Calculated properties

| Crystal | Method | net magnetic moment μ [μB/atom] |
|---|---|---|
| Y2Si3O3N4 melilite | DFT (r2SCAN) | 0.00 |